Simulation summary

1. HfZrO4 (P-421m, No. 113), V_Zr^{×}, vs. pure elements, 24 atoms/cell: DFT-PBEsol ΔEf 16.93 eV
2. 2H-WTe2, free-standing 2D crystal, 1-layer: HSE06@PBE calculated minimum vertical band gap 1.513 eV
3. MgCdSn2O6 (Cm): DFT-PBE mass per unit volume 5.713 g/cm3, average distance from each atom to its closest neighbor 2.054 Å, a-axis lattice constant 11.82 Å, b-axis length 3.271 Å, length of lattice vector c 7.412 Å, conventional unit cell angle β 107.5 deg
4. orthorhombic Cu2GeSe3 (010) surface (Imm2, No. 44), 17.8 Å thin film: DFT (LDA) work function 5.12 eV
5. MgGa2SnN4 (Pm, No. 6): MACE-MPA-0 (machine-learned potential) formation energy per atom -0.42 eV atom⁻¹
6. MgCdCl4 (C2/m, No. 12): MACE-MPA-0+D3(BJ) (machine-learned potential) (remark: without LO-TO splitting) highest phonon wavenumber at q = 0 (without LO–TO splitting) 286 cm^-1
7. CdZnO2 (11-20) surface (R3m, No. 160), 3.4 Å thin film: PBEsol+D3 (remark: doubtful: it includes the strain energy of another functional's geometry) surface energy σ 0.97 J/m²
8. PdNiAl3 (P3m1, No. 156), Al_i^{×}, supercell of 30 atoms: DFT (LDA) displacement d_max of the most displaced host atom 0.437 Å
9. Si3GeO8 (P3m1, No. 156): SevenNet-0 (machine-learned potential) (remark: doubtful: the cell and its end members may not have kept one structure) mixing enthalpy with respect to P63/mmc SiO2 and P63/mmc GeO2 9.254 meV/atom
10. Sc5AlN6 (C2/m, No. 12): PET-OMAD-S (machine-learned potential) cell volume per atom 10.7 A^3/atom
11. Cd3ZnS2Te2 (Cmm2): DFT-PBEsol me* 0.08 m₀
12. SrGaAl2Si (P-3m1, No. 164), Au_Ga, 1-in-8 replacement: DFT (r2SCAN) a-axis lattice constant 4.182 Å, length of lattice vector c 15.34 Å, mean dopant–neighbour distance over the 4 closest atoms 2.578 Å, ΔV_atom/V_atom -0.005 %
13. Sn3PbSe4 (Pm-3m, No. 221), V_Se^{×} (next to 6 Sn), vs. pure elements, 32 atoms/cell: DFT-PBEsol (remark: doubtful) ΔEf 2.17 eV
14. Ta, thin (111)-oriented layer, about 10 Å thick, with iron in place of the outermost tantalum: DFT (LDA) total magnetic moment per atom 0.19 μB per atom
15. RbLiS (P4/nmm, No. 129), Sb_S, 1-in-8 replacement: optB88-vdW substitution energy E_sub 3.99 eV
16. CdCl2 (P-4m2), Cu substituting for Cd, 1 in 8: r2SCAN+D3(BJ) substitution energy E_sub 2.19 eV